orthorhombic TiNbCo4Al2 in No. 25 (ε_[001] = +1%, uniaxial) was studied in PET-OMat-S (machine-learned potential), where its volume per atom equals 13.0 Å^3/atom.

Within PBE+D3(BJ), Nb2W2S7Se in Pm (-1.2% uniaxial strain along [100]) is found to have a volume per atom of 18.2 Å^3/atom.